Calculated properties

formula & space group & functional & remark & hole effective mass mh* harmonically averaged over directions [m_0] \\
\hline
Rb4AuBr2Cl & P2/m & optB88-vdW & doubtful & 2.196 \\
K2GeMoN4 & I-4 & LDA & - & 1.382 \\
Co₂P₂SSe & P2₁ & PBEsol & doubtful & 0.430 \\
barium tantalum niobium oxide BaTaNbO₆ & Cm & r2SCAN+D3(BJ) & doubtful & 1.370 \\
Al₄As₄GaN & I-4 & MVS & - & 0.788 \\
BaK2HfSe3S & P1 & AM05 & doubtful & 2.248 \\
MgZn5S3Se3 & P3m1 & OFR2 & - & 0.382 \\
Li2CdGeS2Se2 & C2 & PBEsol & doubtful & 0.572 \\
rubidium sodium cadmium oxide RbNaCdO₂ & C2/m & MVS & doubtful & 1.250 \\
yttrium silver selenide YAgSe₂ & C2 & r²SCAN & - & 0.519 \\
barium hafnium tin oxide Ba₃HfSn₂O₉ & P-3m1 & vdW-DF-cx & - & 1.115 \\
S₂Te₃Zn₅ & R3m & r²SCAN & - & 0.278 \\